First-principles data

According to PBE+U, Ti2VNb6O21 (space group Cm) has a largest local spin magnetic moment μ_spin of 1.040 Bohr magnetons.
At the DFT (PBE) level, La5Fe6Co13 (space group R-3m, #166) shows a largest local spin magnetic moment μ_spin of 2.490 Bohr magnetons.
At the DFT (PBE) level, ScMnNiGa2 (space group P4/nmm) shows a largest local spin magnetic moment μ_spin of 2.700 Bohr magnetons.
According to DFT (r2SCAN), CaMn3Co4O12 (space group Im-3, #204) has a largest local spin magnetic moment μ_spin of 3.810 Bohr magnetons.
At the PBE+U level, Rb2CaMnF6 (space group P4/mmm) shows a largest local spin magnetic moment μ_spin of 4.670 Bohr magnetons.
Experiment gives K2NiF4 (I4/mmm) an ordered moment of 2 μB (K2NiF4 type, for Ni). According to DFT (PBEsol), layered perovskite K2NiF4 has a largest local spin magnetic moment μ_spin of 1.711 Bohr magnetons.
According to DFT (PBE), α′-NaV2O5 (3 GPa) has a largest local spin magnetic moment μ_spin of 0.533 Bohr magnetons.
At the DFT (PBEsol) level, LiNbO3-type MnSnO3 (-2% (0001) biaxial strain) (remark: doubtful: differences from other cells or methods may come from unequal k-meshes, smearings or other settings) shows a largest local spin magnetic moment μ_spin of 3.850 Bohr magnetons.
At the hybrid DFT (HSE06) level, cubic perovskite SrVO3 (moments aligned ferromagnetically) (remark: doubtful) shows a largest local spin magnetic moment μ_spin of 0.868 Bohr magnetons.
According to vdW-DF2, Ni4TiSiO8 (space group F-43m) (+1.6% uniaxial strain along [001]) has a largest local spin magnetic moment μ_spin of 1.555 Bohr magnetons.
At the DFT (PBEsol) level, MnNi (space group Amm2) (+2% uniaxial strain along [010]) shows a largest local spin magnetic moment μ_spin of 2.052 Bohr magnetons and an E_strained − E_unstrained of 2.474 meV/atom.
At the DFT (PBE) level, VHfCN (space group P4/mmm, #123) (same cell size and shape as TiHfCN) (remark: doubtful) shows a largest local spin magnetic moment μ_spin of 0.352 Bohr magnetons.